Simulation summary

Compound	Symmetry	experiment	Method	ΔE$_f$ [eV/atom]
CeCsF6K2	R3, no. 146	-	r2SCAN+U	-3.53
Cs$_4$MnAs$_2$Cl$_{12}$	R$\bar{3}$m, no. 166	-	r2SCAN+U+rVV10	-1.65
Na4CeTb3S8	R-3m	-	r²SCAN	-2.13
Ba$_8$Sr$_6$Ni	R$\bar{3}$, no. 148	-	r²SCAN	0.00
Ba$_2$Zn$_4$In$_3$Al	P$\bar{4}$m2, no. 115	-	r²SCAN	-0.35
Ca$_2$LaSe$_3$	Immm, no. 71	-	r2SCAN+rVV10	-2.26
La$_2$PdZn$_4$Al$_3$	P$\bar{4}$m2, no. 115	-	r²SCAN	-0.50
LaGaSe$_3$	C2/m, no. 12	-	r2SCAN+rVV10	-1.47
MgTi$_2$O$_4$	P1, no. 1	-	r2SCAN+U	-3.07
CsLi$_2$BiI$_6$	R$\bar{3}$, no. 148	-	r2SCAN+rVV10	-1.09
BiCuTe$_2$	P2/m, no. 10	BiCuTe2 (phase not stated): formation enthalpy = -61.3 kJ/mol (298 K, EMF)	r2SCAN+rVV10	-0.11
Ca$_4$In$_2$N	I4$_1$/amd, no. 141	-	r²SCAN	-0.80